## Zr2TiInN (P4/mmm)
DFT (r2SCAN) results
log moment slope with log volume: 1.25
hydrostatic bulk modulus: 149 GPa